At the DFT-PBEsol level, the β-cobalt metal (110) surface (11.0 Å film) shows a specific surface energy of 2.9 J m-2. Experimentally, Co (Fm-3m) has a mean surface energy of 2.282 J/m² (high temperature, near melting point).
According to DFT-HSE06, the rhombohedral CaYTeSe (11-20) surface in R3m, #160 (8.4 Å film) (remark: doubtful: it includes the strain energy of another functional's geometry) has a specific surface energy of 0.8 J m-2.
At the DFT-PBEsol level, the (001) surface of TlHgCl3 in Pnma (13.9 Å film) shows a specific surface energy of 0.1 J m-2.
At the WC level, the (110) surface of V5Pd in C2/m (11.4 Å film) (remark: doubtful: it includes the strain energy of another functional's geometry) shows a specific surface energy of 2.8 J m-2.
According to r2SCAN+rVV10, the tetragonal CoNi<sub>4</sub> (110) surface in I4/m, #87 (7.8 Å film) (remark: doubtful: it includes the strain energy of another functional's geometry) has a specific surface energy of 3.0 J m-2.
At the SevenNet-l3i5 (machine-learned potential) level, the monoclinic FeAs<sub>4</sub> (001) surface in C2/m, #12 (9.3 Å film) shows a specific surface energy of 0.8 J m-2.
At the r2SCAN+SOC level, the tetragonal Ba<sub>2</sub>LaRh (101) surface in P4/nmm, #129 (12.0 Å film) (remark: doubtful: it includes the strain energy of another functional's geometry) shows a specific surface energy of 0.6 J m-2.
According to DFT (LDA), the (110) surface of BaSrAgBi in F-43m (5.7 Å film) (remark: doubtful: it includes the strain energy of another functional's geometry) has a specific surface energy of 0.7 J m-2.
At the PET-MAD-S 1.6 (machine-learned potential) level, the monoclinic Li<sub>2</sub>CaBr<sub>4</sub> (110) surface in C2/m, #12 (4.0 Å film) shows a specific surface energy of 0.2 J m-2.
According to DFT-HSE06, the orthorhombic Sc<sub>2</sub>SbBi (010) surface in Pbcm, #57 (10.8 Å film) (remark: doubtful: it includes the strain energy of another functional's geometry) has a specific surface energy of 0.9 J m-2.
At the DFT-HSE06 level, the (110) facet of orthorhombic CoCrO<sub>4</sub> (cobaltous chromate) in Cmcm, #63 (4.5 Å film) shows a specific surface energy of 0.4 J m-2.
At the HSE12s level, the monoclinic YWN<sub>3</sub> (010) surface in C2/m, #12 (3.6 Å film) (remark: doubtful: it includes the strain energy of another functional's geometry) shows a specific surface energy of 1.1 J m-2.
At the DFT-PBEsol level, the orthorhombic TiV<sub>5</sub>W<sub>6</sub> (001) surface in Immm, #71 (13.0 Å film) shows a specific surface energy of 3.2 J m-2.
According to r2SCAN+SOC, the monoclinic Pt<sub>3</sub>Sn<sub>4</sub> (001) surface in C2/m, #12 (10.8 Å film) has a specific surface energy of 0.9 J m-2.
At the DFT-PBEsol level, the monoclinic Ba<sub>2</sub>SiO<sub>2</sub>S<sub>2</sub> (010) surface in P2<sub>1</sub>/m, #11 (6.1 Å film) shows a specific surface energy of 0.5 J m-2.
At the vdW-DF2 level, the orthorhombic Ca<sub>2</sub>CdBi<sub>2</sub> (100) surface in Cmc2<sub>1</sub>, #36 (4.7 Å film) (remark: doubtful: it includes the strain energy of another functional's geometry) shows a specific surface energy of 0.5 J m-2.
At the DFT-PBEsol level, the triclinic Ag<sub>2</sub>PdCoF<sub>6</sub> (110) surface in P-1, #2 (9.6 Å film) shows a specific surface energy of 0.6 J m-2.
At the DFT (LDA) level, the tetragonal TiGeO<sub>4</sub> (100) surface in I-4m2, #119 (5.6 Å film) (remark: doubtful: it includes the strain energy of another functional's geometry) shows a specific surface energy of 1.0 J m-2.
At the PET-OMat-S (machine-learned potential) level, the trigonal Li<sub>2</sub>UN<sub>2</sub> (10-11) surface in P-3m1, #164 (10.5 Å film) shows a specific surface energy of 0.7 J m-2.
At the DFT-PBEsol level, the tetragonal PuIr<sub>2</sub>Si<sub>2</sub> (100) surface in P4/nmm, #129 (8.2 Å film) (remark: not the ground state) shows a specific surface energy of 1.9 J m-2.
According to DFT-PBEsol, the orthorhombic HfCrP (001) surface in Pnma, #62 (14.9 Å film) has a specific surface energy of 2.4 J m-2.
At the DFT-HSE06 level, the trigonal Y<sub>3</sub>Sb<sub>2</sub>S (10-10) surface in P-3m1, #164 (3.6 Å film) (remark: doubtful: it includes the strain energy of another functional's geometry) shows a specific surface energy of 1.3 J m-2.
According to r2SCAN+rVV10, the hexagonal Y<sub>2</sub>Ni<sub>3</sub>Cu (10-10) surface in P6<sub>3</sub>/mmc, #194 (4.4 Å film) has a specific surface energy of 1.5 J m-2.
According to r2SCAN+D3(BJ)-ATM, the orthorhombic RbSr<sub>2</sub>TaO<sub>5</sub> (010) surface in Immm, #71 (9.4 Å film) has a specific surface energy of 1.3 J m-2.